Computed values

Within Stillinger-Weber (force field), Cd2HgTe3 (I-4m2) ((001) in-plane biaxial strain of -2.4%) is found to have a strain energy of 7.363 meV/atom and an average of the two in-plane principal stresses (tension taken as positive) of -1.478 GPa.

Within DFT-PBE, InGaO3 (Cm) (sheared by +1.5% between the [010] and [100] axes) is found to have a strain energy of 0.257 meV/atom and a shear stress of 0.480 GPa.

WReS4 (Cm) (+3% biaxial strain in the (100) plane) was studied in PBE+D3(BJ), where its strain energy equals 17.21 meV/atom and its average of the two in-plane principal stresses (tension taken as positive) equals 4.862 GPa.

NaLaTi2O6 (I-42m) ((001) in-plane biaxial strain of +2.4%) was studied in SevenNet-0 (machine-learned potential), where its strain energy equals 11.56 meV/atom and its average of the two in-plane principal stresses (tension taken as positive) equals 6.479 GPa.

Within PET-OMAD-S (machine-learned potential), a 2D form of Sb2STe2 (biaxially strained in plane by +2.4%) is found to have a strain energy of 4.487 meV/atom and an average in-plane stress (tensile positive) of 0.935 N/m.

Within GFN1-xTB (tight binding), Bi5Sb3Se12 (Pm) (sheared by +1.8% between the [100] and [010] axes) is found to have a strain energy of 0.840 meV/atom and a shear stress of 0.675 GPa.

Within PET-MAD-S 1.6 (machine-learned potential), KSn2AsBr2 (P-6m2) (+1.2% shear strain between [0001] and [11-20]) is found to have a strain energy of 0.271 meV/atom and a shear stress of 0.248 GPa.

Within GFN1-xTB (tight binding), W2SSe3 (P3m1) (+1.5% [1-100] uniaxial strain, lateral dimensions fixed) is found to have a strain energy of 2.331 meV/atom and a uniaxial tensile stress (negative in compression) of 2.661 GPa.

wurtzite SiC ((11-20) in-plane biaxial strain of +1%) was studied in MEAM (force field), where its strain energy equals 3.311 meV/atom and its average of the two in-plane principal stresses (tension taken as positive) equals 5.059 GPa.

Within PET-OMat-S (machine-learned potential), Li2PdO2 (Immm) (under biaxial strain of +3% in the (100) plane, other dimensions fixed) is found to have a strain energy of 10.61 meV/atom and an average of the two in-plane principal stresses (tension taken as positive) of 4.968 GPa.

BiSbSeTe2 (P1) (sheared by +6.75% between the [100] and [001] axes) was studied in PBE+D3(BJ) (remark: doubtful: it relaxed to a cell whose proportions differ from the given one's by over 8%), where its strain energy equals 15.81 meV/atom and its shear stress equals 2.196 GPa.

Ti4AgCu3 (Amm2) (under biaxial strain of +2% in the (001) plane, other dimensions fixed) was studied in EAM (force field) (remark: doubtful: it relaxed to a cell whose proportions differ from the given one's by over 8%), where its strain energy equals 7.095 meV/atom and its average of the two in-plane principal stresses (tension taken as positive) equals 3.590 GPa.

w-AlN ((10-10) in-plane biaxial strain of +1.6%) was studied in PET-MAD-S 1.6+D3(BJ) (machine-learned potential), where its strain energy equals 6.640 meV/atom and its average of the two in-plane principal stresses (tension taken as positive) equals 6.318 GPa.

A 2D form of GaAsP2 (uniaxial ε = -0.75% along the shortest lattice translation) was studied in DFT-PBE, where its strain energy equals 0.488 meV/atom and its σ_2D (uniaxial, tensile positive) equals -0.585 N/m.

Within DFT-r2SCAN, Sn3SeTe2 (C2/m) (under uniaxial strain of -1.6% in the [010] direction) is found to have a strain energy of 1.397 meV/atom and a uniaxial tensile stress (negative in compression) of -0.893 GPa.

Mg3ZnTe4 (Cmmm) (+3% uniaxial strain along [001], other dimensions held) was studied in DFT-PBEsol, where its strain energy equals 5.549 meV/atom and its uniaxial tensile stress (negative in compression) equals 2.316 GPa.

Within MACE-MPA-0 (machine-learned potential), Ti3Co3GeSi2 (P-62m) (+2% [1-100] uniaxial strain, lateral dimensions fixed) is found to have a strain energy of 4.148 meV/atom and a uniaxial tensile stress (negative in compression) of 4.828 GPa.

Mg2AsCl (R3m) (under uniaxial strain of +2.25% in the [0001] direction) was studied in PW91, where its strain energy equals 0.887 meV/atom and its uniaxial tensile stress (negative in compression) equals 0.413 GPa.

ZrNbN2 (P3m1) (sheared by +2.25% between the [1-100] and [0001] axes) was studied in DFT-r2SCAN (remark: doubtful: it includes the strain energy of another functional's geometry), where its strain energy equals 1.004 meV/atom.

Cu2ZnGeTe4 (I-42m) ((100) in-plane biaxial strain of -1%) was studied in PBE+D3(BJ), where its strain energy equals 1.109 meV/atom and its average of the two in-plane principal stresses (tension taken as positive) equals -0.668 GPa.

Within GFN1-xTB (tight binding), In5GaN6 (P3m1) (under uniaxial strain of -0.5% in the [0001] direction) is found to have a strain energy of 0.145 meV/atom and a uniaxial tensile stress (negative in compression) of -0.558 GPa.

Within DFT-PBE, PbCdTe2 (R-3m) (-0.5% biaxial strain in the (0001) plane) is found to have a strain energy of 0.372 meV/atom and an average of the two in-plane principal stresses (tension taken as positive) of -0.319 GPa.

Sr2ZrTiO6 (I4/m) ((110) in-plane biaxial strain of +3%) was studied in DFT-PBE, where its strain energy equals 23.28 meV/atom and its average of the two in-plane principal stresses (tension taken as positive) equals 9.037 GPa.

cubic SrF2 ((110) in-plane biaxial strain of +0.8%) was studied in PBE+D3(BJ), where its strain energy equals 0.914 meV/atom and its average of the two in-plane principal stresses (tension taken as positive) equals 1.082 GPa.

Ge2Si3 (C2/m) ((001) in-plane biaxial strain of +2%) was studied in GFN1-xTB (tight binding), where its strain energy equals 7.653 meV/atom and its average of the two in-plane principal stresses (tension taken as positive) equals 2.614 GPa.

Within EAM (force field), Ti3Fe5 (Im-3m) ((001) in-plane biaxial strain of -1%) is found to have a strain energy of 1.321 meV/atom and an average of the two in-plane principal stresses (tension taken as positive) of -1.569 GPa.

Within PET-OMAD-S (machine-learned potential), TaNbN (Cm) ((001) in-plane biaxial strain of +4.5%) is found to have a strain energy of 54.54 meV/atom and an average of the two in-plane principal stresses (tension taken as positive) of 14.54 GPa.

tetragonal BaTiO3 ((100) in-plane biaxial strain of -1.5%) was studied in CHGNet 0.3.0+D3(BJ) (machine-learned potential), where its strain energy equals 3.998 meV/atom and its average of the two in-plane principal stresses (tension taken as positive) equals -3.265 GPa.

TaRu3 (Pm-3m) (under uniaxial strain of +1.5% in the [110] direction) was studied in DFT-PBEsol (remark: doubtful: the k-mesh, or the interpolation on it, may be too coarse), where its strain energy equals 3.533 meV/atom and its uniaxial tensile stress (negative in compression) equals 5.440 GPa.

TiMoN2 (P63/mmc) ((0001) in-plane biaxial strain of +2%) was studied in MACE-MPA-0 (machine-learned potential), where its strain energy equals 16.88 meV/atom and its average of the two in-plane principal stresses (tension taken as positive) equals 13.02 GPa.

Within PET-OMat-S (machine-learned potential), SiGe (Pmm2) (+1.6% biaxial strain in the (001) plane) is found to have a strain energy of 4.577 meV/atom and an average of the two in-plane principal stresses (tension taken as positive) of 2.098 GPa.

ZnBi (Pbca) (under biaxial strain of +4.5% in the (001) plane, other dimensions fixed) was studied in DFT-PBEsol (remark: doubtful), where its strain energy equals 30.91 meV/atom.